First-principles data

- bare amorphous InGaZnO4, N atom (in C2H6N; bonded to 2 C, and to Ga of the surface) of reacted ZrCp(NMe2)3 (split into C9H17N2Zr (on O and Zn) and C2H6N (on Ga)), coverage 0.86 per nm²: r2SCAN ΔSCF on r2SCAN+rVV10 geometries (remark: not checked against measurements; one small patch, and a learned potential made the glass; other products may be lower) N 1s core-level binding-energy shift relative to N bonded to 2 C and Zr in gaseous ZrCp(NMe2)3, averaged over 3 such atoms 1.01 eV, initial-state part of the N 1s shift (relative to N bonded to 2 C and Zr in gaseous ZrCp(NMe2)3, a mean over 3 such atoms) 1.83 eV, final-state (screening) part of the N 1s shift (relative to N bonded to 2 C and Zr in gaseous ZrCp(NMe2)3, a mean over 3 such atoms) -0.82 eV
- GeSe (amorphous), reaction Ge-Ge + H2 → Ge-H + H-Ge of one molecule with one Ge-Ge bond, at one 2.7 Å bond picked for a low transition state, with the attacked Ge bonded to 3 Se and 1 Ge, and the leaving Ge to 2 Se and 2 Ge at angles of 101°, 113° and 127° to the bond, in the product: r2SCAN+rVV10 (remark: a learned potential made the glass; other bonds change too) net Bader charge of the germanium atom under attack 1.00 e, net Bader charge on the departing Ge 0.70 e, partial charge (Bader) on the attacking H of the molecule -0.18 e, q$_{Bader}$(transferred H) -0.28 e
- Ru in P6$_3$/mmc, no. 194, Mo randomly substituted for Ru, N$_{defects}$/N$_{sites}$ = 12.0/100, static ions, directional average: PBEsol + Kubo-Greenwood residual electrical resistivity 14.5 micro-ohm cm, specific residual resistivity of the defects ρ$_0$/c 1.2 μΩ cm per % of sites
- AlN(10$\bar{1}$0) surface with each top-layer Al capped by one NH$_2$ and each top-layer N by one H, band of the Hf-Cl stretch of Cl bonded to Hf (one mode per cell) at the reacting site after the step N-H* + HfCl4 → N-HfCl3* + HCl, simulation cell of 0.9 nm²: DFT-PBEsol (remark: not checked against measurements; the product may have lower forms; less sure, as it couples to atoms that were held; rough, from few k-points) IR intensity per cell summed over both in-plane directions 17 km/mol
- sapphire (Al$_2$O$_3$), germanium–hafnium complex ($\mathrm{Ge_{Al}}$–$\mathrm{Hf_{Al}}$), charge +1, spin 1/2, about C3 symmetry, nucleus: Al with 6 O at 1.83 to 2.05 Å, 2.92 Å from the atom with the most spin, mean of 3 alike: DD-PBE0 on HSE06 geometries (remark: this charge is never the stable one; the isotropic part lacks core polarization) ²⁷Al isotropic hyperfine coupling constant -4.31 MHz, ²⁷Al anisotropic hyperfine constant b (A∥ = a + 2b) 0.49 MHz
- RuTi in Pm-3m, dissolved Ge, rich limits set by the pure elements or spontaneous vacancies, ignoring other compounds: optB86b-vdW on r2SCAN geometries (remark: the same calculation in r2SCAN missed its lab check; this route is in doubt) equilibrium activation energy Q for diffusion via Ru vacancies in the Ru-rich limit, measured from its lowest-energy site 8.76 eV, activation energy for Ti-vacancy-mediated diffusion at equilibrium under Ru-rich conditions, referenced to the most stable site 4.57 eV, activation energy for Ru-vacancy-mediated diffusion at equilibrium under Ti-rich conditions, referenced to the most stable site 5.01 eV, equilibrium activation energy Q for diffusion via Ti vacancies in the Ti-rich limit, measured from its lowest-energy site 6.94 eV
- aqueous [Au(C3H2O4)(OH)(H2O)], square planar, singlet, ligand bound by 2 carboxyl O; ligand, in any protonation state: malonate: B3LYP-D4/C-PCM with no outer waters maximum harmonic vibrational wavenumber 3751 cm⁻¹
- cubic SrTiO$_3$, cobalt-on-titanium substitution ($\mathrm{Co_{Ti}}$): DD-RSH-CAM (remark: less sure for a partly filled d or f shell; this method missed its lab check) (3+/−) defect level above the top of the valence band 1.01 eV, (3+/−) defect level below the bottom of the conduction band 3.26 eV
- reaction Ir(hfac)(CO)2* + H* → Ir(CO)2* + Hhfac* on Ir(211) precovered with 5.5 H per nm², 1.82 nm² cell, Hhfac: hexafluoroacetylacetone (enol), hfac: hexafluoroacetylacetonate: harmonic transition-state theory on RPBE//rev-vdW-DF2 (remark: may be too fast, as any rise to the separated fragments isn't counted) base-10 logarithm of the per-site forward rate constant in s⁻¹ at 200 °C and unit coverages 5.4, base-10 logarithm of the per-site forward rate constant in s⁻¹ at 300 °C and unit coverages 6.7, base-10 logarithm of the per-site forward rate constant in s⁻¹ at 400 °C and unit coverages 7.7
- α-cristobalite SiO$_2$(101) surface with 4.9 single silanol groups per nm², band of the O-H stretch of hydrogen-bonded OH bonded to Si (2 modes per cell) at the reacting site after the step O-MoCl4* + N2H4 → O-MoCl3(NHNH2)* + HCl (earlier: MoCl5 binds at O-H and loses Cl as HCl), simulation cell of 1.6 nm²: rev-vdW-DF2 (remark: such values missed their lab check in r2SCAN+rVV10; the product may have lower forms) intensity-weighted harmonic frequency ΣI_iω_i/ΣI_i 3429 cm⁻¹
- amorphous In-Ga-Zn oxide (In:Ga:Zn = 4:2:3), In atom (bonded to 6 O; 2.72 Å from the defect) at an O vacancy with one H 3.4 Å away (charge -1; as H on metal; the missing O was bonded to 1 In, 1 Ga and 2 Zn; the metals nearest to the vacant site are In at 1.4 Å, In at 2.1 Å, In at 2.1 Å, Zn at 3.0 Å and Ga at 3.4 Å): DFT-r2SCAN (remark: not checked against measurements; a learned potential made the glass; metals trap two of the electrons, and in HSE06 such forms are almost never as stable as charge +1; without the cell's charged background, about 0.2 eV higher per unit of positive charge; with the core hole its sign may differ) In 1s XPS binding energy shift (initial-state approximation) referenced to the mean of all In sites in the defect-free film 0.78 eV, In 1s binding energy shift without final-state effects, relative to the same atom in the absence of the defect 0.09 eV
- diamond cubic Si in Fd$\bar{3}$m, no. 227, antimony–tellurium complex ($\mathrm{Sb_{Si}}$–$\mathrm{Te_{Si}}$), spin-polarized, total moment 0 μB at charge state +3 and 1 μB at charge state +2: HISS (remark: the pair isn't bound at some charges; such barriers missed their lab check, and real ones can be far lower) non-radiative electron-capture barrier by Marcus theory, starting from charge state +3 0.90 eV, classical hole trapping barrier from configuration-coordinate potential energy curves, defect charge +2 before capture 0.00 eV, activation barrier for capture of a hole at charge +2, Marcus model 0.00 eV
- β-ZrF$_4$ (100) surface, ligand transfer F* + B(CH3)3 → CH3* + BF(CH3)2, which hands CH3 to a top Zr atom (originally bonded to 6 F), cell area 1.54 nm²: RPBE//r2SCAN+rVV10 (remark: not checked against measurements) adsorption energy E$_{ads}$ prior to reaction, with negative values for exothermic adsorption 0.31 eV, ΔE (separated reactants → separated products) 0.93 eV, reaction energy to the adsorbed products, referenced to the separated reactants, excluding desorption 1.17 eV, E$_{des}$(product) -0.23 eV
- periclase (MgO), hydrogen in an interstitial position ($\mathrm{H_{i}}$), spin-polarized, total moment 0 μB at charge state +1 and 1 μB at charge state 0: HISS (remark: one charge is never the lowest (negative U)) offset ΔQ of the potential energy curve minima for charge states +1 and 0 2.27 amu^½ Å, largest atomic displacement between the +1 and 0 charge states 0.86 Å
- amorphous Si$_2$N$_2$O with one added Ba atom, Fermi level at the middle of the band gap: DFT-r2SCAN (remark: not checked against measurements; a learned potential made the glass; no lower charge was tried; the guest binds to a flaw of the glass in some cells) q of the most stable charge state 0.00 e
- amorphous Ga-Zn mixed oxide with a molar Ga-to-Zn ratio of 1:1, O atom (bonded to 1 Ga and 2 Zn; 3.23 Å from the defect) at an O vacancy (charge 0; the missing O was bonded to 1 Ga and 2 Zn; nearest metals Ga at 1.5 Å, Zn at 1.6 Å, Zn at 1.8 Å, Zn at 2.9 Å and Zn at 3.8 Å): LAK on r2SCAN geometries (remark: such values missed their lab check; a learned potential made the glass) ¹⁷O quadrupolar coupling constant C_Q 3.59 MHz
- monoclinic HfO$_2$ in P2$_1$/c, no. 14, yttrium–lithium complex ($\mathrm{Y_{Hf}}$–$\mathrm{Li_{i}}$), charge -1, spin 1/2, about C1 symmetry, nucleus: Y with 7 O at 2.16 to 2.33 Å, part of the defect, 3.51 Å from the atom with the most spin: DFT-HSE06 (remark: hardly checked against measurements for such a metal; this charge is never the stable one; the isotropic part lacks core polarization) isotropic HFCC of ⁸⁹Y 0.12 MHz, anisotropic ⁸⁹Y hyperfine parameter b (A∥ = a + 2b) -0.08 MHz
- Ge(001)-(2×1) with no spectator adsorbates around the reaction site, reaction GaCH3* → Ga* + CH3* (decomposition of an adsorbed fragment; the group's CH3 moves to a surface Ge atom that is two bonds from its site) bridging the two atoms of one dimer (Ge and Ge), surface supercell of 2.56 nm²: transition-state theory on HSE06-D3(BJ)//r2SCAN+rVV10 (remark: r2SCAN+rVV10 missed its lab check on barriers; the surface rearranged as it relaxed) log10[k(300 °C)/s⁻¹], starting from the first state of the path 3.6, log10[k(400 °C)/s⁻¹], starting from the first state of the path 4.9, log10[k(500 °C)/s⁻¹], starting from the first state of the path 5.9
- Na-substituted ZnTe (F-43m, Zn-site dopant fraction 6.25%, dopant concentration 1.1×10²¹ cm⁻³), neutral dopants in a periodic supercell, lattice constants fixed at the undoped r2SCAN+rVV10 values, without SOC: LAK on r2SCAN geometries (remark: not checked against measurements) free-hole density normalized to the dopant density (p/N$_{dop}$) 1
- Al$_2$SiO$_5$ (amorphous), reaction Al-O + HBr → Al-Br + H-O of one molecule with one Al-O bond, at one 2.09 Å bond picked for a low transition state, with the attacked Al bonded to 5 O, and the leaving O to 1 Si and 2 Al at angles of 92° and 132° to the bond, at the transition state: r2SCAN+rVV10 (remark: a learned potential made the glass) magnitude of the imaginary frequency with all other glass atoms fixed 294 cm⁻¹, Al(attacked)–O(leaving) distance 2.63 Å, Al···Br separation of the attacked centre and the guest molecule's Br 2.55 Å, d(Br_molecule–H_transferred) 1.57 Å, O···H distance (leaving atom to transferred atom) 1.50 Å
- Zr(NMe2)4 adsorbed on fluorinated anatase TiO2(101), with 5.2 terminal F and 5.2 bridging F per nm², non-dissociative adsorption, θ = 0.86 nm⁻²: r2SCAN+rVV10 (remark: the gap nearly closes, so it's sensitive to the cell and method; at best metastable, as a reacted form is lower in r2SCAN+rVV10) net charge of the adsorbed species by Bader partitioning 0.96 e, change in vacuum level on adsorption -2.52 eV, absolute Hirshfeld spin moment of the adsorbate 0.99 μB
- β-Si$_3$N$_4$(10$\bar{1}$0) covered with NH$_2$ (4.5 nm⁻²) and NH (4.5 nm⁻²), band of the bend of NH bonded to two Si (5 modes per cell) at the reacting site before the step N-H* + HfCl4 → N-HfCl3* + HCl, simulation cell of 1.3 nm²: r2SCAN+rVV10 (remark: such values missed their lab check in r2SCAN+rVV10) harmonic frequency ω of the band's lowest-frequency mode 1153 cm⁻¹, harmonic frequency ω of the band's highest-frequency mode 1170 cm⁻¹
- hafnon (HfSiO$_4$), nitrogen–phosphorus complex ($\mathrm{N_{O}}$–$\mathrm{P_{Si}}$), most stable geometry for each charge state: DFT-r2SCAN (remark: the supercell may bias an open shell's anisotropy; not checked against measurements) strain derivative of the defect formation energy, dE_f/dε, for biaxial tension in the (001) plane, q = +1, E$_F$ at the VBM -36 meV/%, strain sensitivity of the defect formation energy under [100] uniaxial tensile stress, signed minimum over orientations (q = +1, Fermi level at VBM) -30 meV/%, maximum strain derivative of the defect formation energy over orientations, uniaxial tension along [100], charge state +1, Fermi level at the VBM -4 meV/%
- gas-phase adduct of Pt(CH$_3$)$_2$(CO) with CH$_3$OH preceding oxidative addition to form PtH(CH$_3$O)(CH$_3$)$_2$(CO), spin multiplicity 1: PW6B95-D3(BJ)//ωB97X-D3(BJ) (remark: not checked against measurements) relative enthalpy at 298 K (vs. separated reactants) -63.1 kJ/mol
- aqueous-phase reaction of HF with Si(OH)$_3$-Si(SiH$_3$)$_3$ (Si cluster model) that breaks the Si-Si bond, 3 additional explicit water molecules, 1 M etchant, associative mechanism: PBE0-D3(BJ)/SMD//B3LYP-D4 (remark: this method missed its lab check; in ωB97M-V/SMD it lies below a neighboring minimum, so is no barrier from that side) relative Gibbs energy of the third transition state (hydrogen transfer, 25 °C, separated reactants = 0) 26.8 kJ/mol
- adsorbate-free Co (0001) facet, surface Co atom (bonded to 9 Co, and to Si of the adsorbate; level with the adsorbate-free surface's top heavy atom; one of 2 alike) beside the adsorbed product of the step SiH2Cl* → SiH2* + Cl* (earlier: SiH2Cl2 dissociates at its bond to Cl), θ = 1.19 nm⁻²: RPBE ΔSCF on r2SCAN+rVV10 geometries (remark: its lab check passed, but had no case like this; the product may have lower forms; about the mean of a spin-split line) Co 2p3/2 binding energy shift relative to the substrate peak -0.08 eV
- amorphous In-Ga-Zn oxide (In:Ga:Zn = 2:1:3), O atom (bonded to 1 In and 3 Zn; 3.44 Å from the defect) at an O vacancy (charge +2; the missing O was bonded to 2 Ga and 2 Zn; nearest metals Ga at 2.1 Å, Zn at 2.2 Å, Zn at 2.4 Å, Ga at 2.4 Å and Zn at 3.2 Å): DFT-r2SCAN (remark: such values missed their lab check; a learned potential made the glass; the sign means little, as η is near 1) ¹⁷O quadrupolar coupling constant C_Q 1.23 MHz, quadrupolar asymmetry parameter η$_Q$ 0.91
- Pt(CH$_3$)$_2$–cyclooctadiene bond scission, Pt(CH$_3$)$_2$(cod)* → Pt(CH$_3$)$_2$* + cod*, on the (111) surface of platinum, cod: 1,5-cyclooctadiene: r2SCAN+rVV10//rev-vdW-DF2 (remark: this method puts whole depositions too far uphill) ΔE$_{rxn}$ (species adsorbed separately) -0.60 eV
- gaseous Sn(nBu)Cl2, name: butyldichlorotin: G0W0@ωB97X-D3(BJ)//ωB97X-D3(BJ) (remark: not checked against measurements) binding energy of occupied level 19, counted from the highest, with levels of like energy grouped 21.3 eV, binding energy of occupied level 20, counted from the highest, with levels of like energy grouped 23.5 eV, binding energy of occupied level 21, counted from the highest, with levels of like energy grouped 24.2 eV, binding energy of occupied level 22, counted from the highest, with levels of like energy grouped 24.8 eV, binding energy of occupied level 23, counted from the highest, with levels of like energy grouped 25.4 eV
- reaction SiH$_3$-H + OH⁻ in water with N(CH$_3$)$_4$⁺, breaking the Si-H bond, extra explicit H2O: 3, etchant: 1 mol/L, preassociated, mechanism: associative: PBE0-D3(BJ)/SMD//B3LYP-D4 (remark: this method missed its lab check) ΔG(separated reactants → reactant complex) at 25 °C 19.5 kJ/mol, ΔG$_{TS1}$ relative to the sum of the isolated reactants (Si–O bond making, T = 25 °C) 46.7 kJ/mol, G(first intermediate, adduct) − G(separated reactants) at 25 °C 35.4 kJ/mol, Gibbs free energy change at 25 °C from the separated reactants to the second intermediate, with the bond broken and a new group bonded to the central atom 31.3 kJ/mol, Gibbs free energy of the product complex relative to the separated reactants at 25 °C -56.2 kJ/mol
- SiC in F$\bar{4}$3m, no. 216, interstitial sodium at the 90° Shockley partial with an carbon core, Burgers vector 1/6⟨112⟩, line along ⟨110⟩, glide plane (111), core structure: glide set, with the double-period reconstruction, one defect per 12.3 Å of line: DFT-r2SCAN (remark: this method missed its lab check in Si) defect–dislocation binding energy at E$_F$ = E$_V$ + 0.52 eV, positive for attraction 3.35 eV, defect–dislocation binding energy at E$_F$ = E$_V$ + 1.72 eV, positive for attraction 3.51 eV
- ordered ZnSe$_{0.25}$S$_{0.75}$ in P$\bar{4}$3m, no. 215, molybdenum in an interstitial position ($\mathrm{Mo_{i}}$), ordered alloy: DFT-HSE06 (remark: a lower state may be missing; this method missed its lab check) most positive thermodynamically stable charge state 3 e, lowest charge state that is stable 0.00 e